Computed values

## amorphous phase of TiSi2O6, one HCl molecule, at one cell's bottleneck, in a ring of 1 Ti, 7 Si and 8 O atoms, centred 1.76 Å from the nearest atom of the undisturbed glass, closest contact H to O 1.69 Å, at the transition state
r2SCAN+rVV10 results
remark: a learned potential made the glass; bonds of the glass change; for the intact gas, which may also react with the glass; counted from a lower form of the glass
total Bader charge of the molecule: -0.01 e
molecular bond length d: 1.305 angstrom
displacement of the most displaced atom of the amorphous host: 0.87 angstrom
strain energy of the glass network: 1.50 eV

## amorphous Al3O3N, one triplet O2 molecule, at one cell's lowest site, centred 2.15 Å from the nearest atom of the undisturbed glass, closest contact O to Al 1.95 Å, at rest
r2SCAN+rVV10 results
remark: a learned potential made the glass; bonds of the glass change; the search can miss sites where the gas takes an electron or reacts; the gas is partly an ion, which semilocal DFT favours; some of the gas's spin passes to the glass
total Bader charge of the molecule: -1.04 e
fraction of the gas-phase spin moment remaining localized on the molecule: 0.45
molecular bond length d: 1.340 angstrom
displacement of the most displaced atom of the amorphous host: 0.38 angstrom
strain energy of the glass network: 2.68 eV

## amorphous As2Se3, one triplet O2 molecule, at one cell's bottleneck, centred 1.95 Å from the nearest atom of the undisturbed glass, closest contact O to As 2.74 Å, at the transition state
r2SCAN+rVV10 results
remark: a learned potential made the glass; the search can miss sites where the gas takes an electron or reacts; the top is approximate, as no saddle converged
total Bader charge of the molecule: -0.21 e
fraction of the gas-phase spin moment remaining localized on the molecule: 0.90
molecular bond length d: 1.242 angstrom
displacement of the most displaced atom of the amorphous host: 1.20 angstrom
strain energy of the glass network: 0.60 eV

## amorphous phase of GeSe2, one H2 molecule, guest at the saddle point, in the migration bottleneck of one glass model, centred 2.59 Å from the nearest atom before gas insertion, tightest contact H to Se 2.77 Å
r2SCAN+rVV10 results
remark: a learned potential made the glass
total Bader charge of the molecule: -0.03 e
molecular bond length d: 0.746 angstrom
displacement of the most displaced atom of the amorphous host: 0.38 angstrom
strain energy of the glass network: 0.11 eV

## non-crystalline SiOₓ of composition x = 1.75 (Si40O70 cell), one HF molecule, at one cell's bottleneck, in a ring of 10 Si and 9 O atoms, centred 1.97 Å from the nearest atom of the undisturbed glass, closest contact H to O 1.49 Å, at the transition state
r2SCAN+rVV10 results
remark: the glass is a bond-switching model
total Bader charge of the molecule: -0.06 e
molecular bond length d: 0.960 angstrom
displacement of the most displaced atom of the amorphous host: 0.54 angstrom
strain energy of the glass network: 0.39 eV

## amorphous phase of Hf2Si2O5N2, one H2 molecule, static structure, most stable location in one simulation box, center-to-nearest-atom distance in undisturbed glass: 2.18 Å, shortest contact: H···Hf 2.20 Å
r2SCAN+rVV10 results
remark: a learned potential made the glass
total Bader charge of the molecule: 0.00 e
molecular bond length d: 0.763 angstrom
displacement of the most displaced atom of the amorphous host: 0.20 angstrom
strain energy of the glass network: 0.07 eV

## amorphous Ga2O3, one N2 molecule, at one cell's lowest site, centred 0.77 Å from the nearest atom of the undisturbed glass, closest contact N to O 2.48 Å, at rest
r2SCAN+rVV10 results
remark: a learned potential made the glass; bonds of the glass change
total Bader charge of the molecule: -0.09 e
molecular bond length d: 1.113 angstrom
displacement of the most displaced atom of the amorphous host: 1.87 angstrom
strain energy of the glass network: 0.34 eV

## amorphous phase of GeO2, one NH3 molecule, at one cell's bottleneck, in a ring of 11 Ge and 11 O atoms, centred 1.67 Å from the nearest atom of the undisturbed glass, closest contact H to O 2.16 Å, at the transition state
r2SCAN+rVV10 results
remark: a learned potential made the glass; a lower path may be missing
total Bader charge of the molecule: 0.05 e
r_max (longest bond in the molecule): 1.020 angstrom
displacement of the most displaced atom of the amorphous host: 1.36 angstrom
strain energy of the glass network: 0.68 eV

## borosilicate glass with four B to 15 Si (modelled as Si30B8O72), one triplet O2 molecule, at one cell's bottleneck, in a ring of 6 Si, 2 B and 8 O atoms, centred 2.05 Å from the nearest atom of the undisturbed glass, closest contact O to O 2.43 Å, at the transition state
r2SCAN+rVV10 results
remark: the glass is a bond-switching model; the search can miss sites where the gas takes an electron or reacts
total Bader charge of the molecule: -0.04 e
fraction of the gas-phase spin moment remaining localized on the molecule: 0.98
molecular bond length d: 1.225 angstrom
displacement of the most displaced atom of the amorphous host: 0.41 angstrom
strain energy of the glass network: 0.40 eV

## amorphous phase of ZnSnO3, one H2 molecule, guest at the saddle point, in the migration bottleneck of one glass model, centred 1.52 Å from the nearest atom before gas insertion, tightest contact H to O 1.85 Å
r2SCAN+rVV10 results
remark: a learned potential made the glass; bonds of the glass change; for the intact gas, which may also react with the glass; one of the path's saddles is unconfirmed, so the barrier may be too low; a lower path may be missing
total Bader charge of the molecule: -0.02 e
molecular bond length d: 0.751 angstrom
displacement of the most displaced atom of the amorphous host: 1.47 angstrom
strain energy of the glass network: 0.72 eV
residual deformation energy of the host after guest removal: 0.22 eV

## amorphous SiO2 with one OH group to six Si (modelled as Si36O75H6), one NO molecule, at one cell's lowest site, centred 3.09 Å from the nearest atom of the undisturbed glass, closest contact N to H 2.79 Å, at rest
r2SCAN+rVV10 results
remark: the glass is a bond-switching model; the search can miss sites where the gas takes an electron or reacts
total Bader charge of the molecule: -0.01 e
fraction of the gas-phase spin moment remaining localized on the molecule: 0.99
molecular bond length d: 1.166 angstrom
displacement of the most displaced atom of the amorphous host: 0.09 angstrom
strain energy of the glass network: 0.00 eV

## Si32C16O48H32 model of organosilicate glass (SiCOH) in which one bridge in four is CH2, one HF molecule, at one cell's bottleneck, in a ring of 11 Si, 5 C and 6 O atoms, centred 1.52 Å from the nearest atom of the undisturbed glass, closest contact F to H 2.17 Å, at the transition state
r2SCAN+rVV10 results
remark: the glass is a bond-switching model
total Bader charge of the molecule: -0.02 e
molecular bond length d: 0.938 angstrom
displacement of the most displaced atom of the amorphous host: 1.22 angstrom
strain energy of the glass network: 0.19 eV

## amorphous phase of SnO2, one N2 molecule, guest at the saddle point, in the migration bottleneck of one glass model, centred 1.64 Å from the nearest atom before gas insertion, tightest contact N to O 2.26 Å
r2SCAN+rVV10 results
remark: a learned potential made the glass; for the intact gas, which may also react with the glass; what the saddle joins is unconfirmed; the top is approximate, as no saddle converged
total Bader charge of the molecule: -0.19 e
molecular bond length d: 1.121 angstrom
displacement of the most displaced atom of the amorphous host: 0.73 angstrom
strain energy of the glass network: 1.54 eV

## amorphous phase of GeS2, one CO2 molecule, static structure, most stable location in one simulation box, center-to-nearest-atom distance in undisturbed glass: 3.4 Å, shortest contact: O···S 3.19 Å
r2SCAN+rVV10 results
remark: a learned potential made the glass
total Bader charge of the molecule: -0.04 e
r_max (longest bond in the molecule): 1.171 angstrom
displacement of the most displaced atom of the amorphous host: 0.04 angstrom
strain energy of the glass network: 0.00 eV

## amorphous phase of Y2Si2O7, one H2 molecule, static structure, most stable location in one simulation box, center-to-nearest-atom distance in undisturbed glass: 2.44 Å, shortest contact: H···O 2.24 Å
r2SCAN+rVV10 results
remark: a learned potential made the glass
total Bader charge of the molecule: 0.00 e
molecular bond length d: 0.754 angstrom
displacement of the most displaced atom of the amorphous host: 0.16 angstrom
strain energy of the glass network: 0.04 eV

## amorphous phase of La2Hf2O7, one H2O molecule, static structure, most stable location in one simulation box, center-to-nearest-atom distance in undisturbed glass: 2.28 Å, shortest contact: H···O 1.76 Å
r2SCAN+rVV10 results
remark: a learned potential made the glass; bonds of the glass change; for the intact gas, which may also react with the glass; the energy may include a settling of the glass; a lower site may be missing
total Bader charge of the molecule: -0.06 e
r_max (longest bond in the molecule): 1.002 angstrom
displacement of the most displaced atom of the amorphous host: 0.56 angstrom
strain energy of the glass network: 0.52 eV